Q: What does PBEsol + Landauer transport give for Mn at the Σ3 (111)[1-10] symmetric tilt grain boundary in bcc Mo (substituting for Mo, 1.45 solute atoms per nm²) (remark: the same calculation in r2SCAN missed its lab check on pure metals' clean boundaries; what a magnetic solute adds depends strongly on the functional; the functionals differ on the solute's moment; may not be converged; its magnetic state is unsure)?
A: The specific resistance added to the clean boundary's is -0.002 fΩ m², the specific resistance is 0.770 fΩ m², the mean electron reflection probability is 49.1 % and the Landauer conductance per area is 0.6374 ×10¹⁵ S/m².

Task: estimate the r²SCAN on HSE06 geometries result for a vacancy of O next to a vacancy of O in HfSiO4 [I41/amd] (charge -1, spin 1/2, about C1 symmetry, nucleus: Hf with 7 O at 2.11 to 2.28 Å, 3.49 Å from the atom with the most spin) (remark: this charge is never the stable one).
Answer: net spin on the atom (in its Voronoi cell) 0.139 electrons

Q: What does r²SCAN+rVV10 give for polar orthorhombic (Pca21) Hf0.75Zr0.25O2 with uncompensated vacancies on 1.56% of the O sites (stress-free, one quasi-random Hf24Zr8O63 cell, single domain, axis 1 the long one and 3 along the polarization as counted from fluorite)?
A: The clamped-ion piezoelectric constant e33 is 0.64 C/m², the internal-strain part of the piezoelectric constant e33 is -2.26 C/m² and the clamped-ion elastic constant C33 is 438 GPa.

Task: estimate the RPBE result for substitutional Re in α-cobalt (remark: this method missed its lab check).
Answer: change in formation energy at a hydrostatic volume change of -1.5% 52 meV, change in formation energy at a hydrostatic volume change of +1.5% -49 meV, change in formation energy at -2% biaxial strain in the (001) plane 151 meV, change in formation energy at +2% biaxial strain in the (001) plane -128 meV, change in formation energy at -1% strain under uniaxial stress along [100] 21 meV and change in formation energy at +1% strain under uniaxial stress along [100] -18 meV

Task: estimate the LAK on r²SCAN geometries result for Sb-doped InGaZnO4 (R3m, 11.1% of Ga sites substituted, 1.4×10²¹ cm⁻³) (Ga/Zn layer-ordered crystal, periodic neutral dopants, pristine r2SCAN cell, no SOC) (remark: not checked against measurements).
Answer: shift of the valence band edge on doping (aligned at the host's cores) 0.001 eV, spectral weight kept by the valence band edge 97 % and share of the valence band edge on Sb 0.1 %

Task: estimate the PBE0-D3(BJ)//ωB97X-D3(BJ) result for the gas-phase dissociation GaMe2(CH2SiMe3) → GaMe2 + CH2SiMe3 (remark: not checked against measurements).
Answer: bond dissociation energy at 0 K 3.20 eV

Task: estimate the B2GP-PLYP-D3(BJ)//ωB97X-D3(BJ) result for gaseous CoMe(CO)3 (name: tricarbonyl(methyl)cobalt) (remark: a ground state's spin is unsure).
Answer: electronic energy of the triplet relative to the singlet 1.19 eV

Q: What does r²SCAN+rVV10 give for HfO2 + 25 at.% Ge (cation basis), orthorhombic Pbca, antipolar (zero stress, one Hf24Ge8O64 special quasirandom structure (SQS)) (remark: not checked against measurements; the monoclinic phase is strongly distorted)?
A: The energy relative to the monoclinic phase is 126.6 meV per formula unit.

Task: estimate the DD-r²SCAN result for an interstitial Pt atom in alpha-alumina (ground-state structure at each charge state q) (remark: not checked against measurements).
Answer: transition level above valence band (+2/+1) 4.82 eV, pressure coefficient of the transition level's height above the valence band (+2/+1) 3 meV/GPa and pressure coefficient of the transition level's depth below the conduction band (+2/+1) 47 meV/GPa

Q: What does ωB97M-V//r²SCAN+rVV10 give for the reaction Si-H* + AsH3 → Si-AsH2* + H2 on H-terminated Si(110) (one H per top-layer Si atom) (1.25 nm² of surface per supercell) (remark: not checked against measurements)?
A: The reaction energy (from the separated reactants to the adsorbed products) is -0.38 eV, the reaction energy (from the separated reactants to the separated products) is -0.32 eV and the desorption energy of the gaseous product is 0.05 eV.

Q: What does r²SCAN+rVV10 give for dichloro(tetramethylethylenediamine)cobalt adsorbed on bare Cu(111) (molecularly adsorbed at 1.14 per nm²) (remark: partly dissociated, with a bond stretched by over 18%; at best metastable, as a reacted form is lower in r2SCAN+rVV10)?
A: The deformation energy of the surface is 0.16 eV, the deformation energy of the adsorbate is 1.55 eV, the interaction energy of the deformed adsorbate and surface is -3.45 eV and the nonlocal dispersion term of the adsorption energy is -1.02 eV.

Task: estimate the optB88-vdW//rev-vdW-DF2 result for the bond-breaking step that turns adsorbed CH3C(C)CH2 into adsorbed CH3C(C)CH plus hydrogen adatom on Al/Co-terminated CoAl(110) (remark: not checked against measurements).
Answer: reaction energy (each species adsorbed separately) -0.03 eV

Q: What does r2SCAN give for Fd-3m Si_(1−x)As_x with x = 1.56% (7.7×10²⁰ substitutional As atoms per cm³) (non-SOC calculation, ordered array of neutral impurities, host at its undoped r2SCAN lattice constants) (remark: not checked against measurements)?
A: The Fermi level above the conduction band edge (undoped host with as many electrons in jellium) is 0.237 eV.

Task: estimate the PBEsol result for In at the Al position in NiAl (nickel monoaluminide) [#221] (remark: not checked against measurements).
Answer: formation energy relative to that of In's most stable site (extreme Ni-rich limit, where a native defect costs no energy) 0.00 eV, formation energy relative to that of In's most stable site (extreme Al-rich limit, where a native defect costs no energy) 0.00 eV and formation energy relative to that of In's most stable site (chemical potentials midway between their two extremes) 0.00 eV

Task: estimate the ωB97M(2)//PBE0-D3(BJ) result for the gas-phase reaction In(OiPr)3 + NH3 → In(NH2)(OiPr)2 + iPrOH (remark: not checked against measurements).
Answer: reaction enthalpy at 298 K 28.5 kJ/mol

Task: estimate the harmonic transition-state theory on optB88-vdW//rev-vdW-DF2 result for Al(C2H5)Cl2* dissociation to AlCl2* + C2H5* on Al3Ti(110)-Al (remark: the same calculation in rev-vdW-DF2 missed its lab check on barriers).
Answer: log10 of the forward rate constant in s⁻¹ (200 °C) 8.0, log10 of the forward rate constant in s⁻¹ (300 °C) 8.8, log10 of the forward rate constant in s⁻¹ (400 °C) 9.3, log10 of the backward rate constant in s⁻¹ (300 °C, per site at unit coverages) 11.0 and log10 of the reaction probability per collision from the gas (300 °C) 0.0